formula; space group; functional; total magnetic moment per atom [μ_B/atom]
YMn₃B₂; P6/mmm, No. 191; r2SCAN; 1.13